Calculated properties

A surface Hf atom (bonded to 6 O, and to O of the adsorbate; 1.6 Å below the adsorbate-free surface's top heavy atom; one of 2 alike) beside intact adsorbed SO2 on hydroxylated monoclinic HfO2(-111), with 2.3 terminal OH and 2.3 bridging OH per nm² (coverage 0.76 per nm²) was studied in r2SCAN+rVV10, where its shortest Hf-O bond distance equals 2.02 Å, its longest Hf–O bond length equals 2.51 Å and its bond length between surface Hf and adsorbate O equals 2.25 Å.